Computed values

diffusion of the interstitial N along the (113) twin boundary in C54 TiSi2, with a the shortest axis and c the longest
functional: r²SCAN
remark: not checked against measurements
segregation energy referenced to the identical defect in bulk TiSi2 (negative values favor segregation): -1.84 eV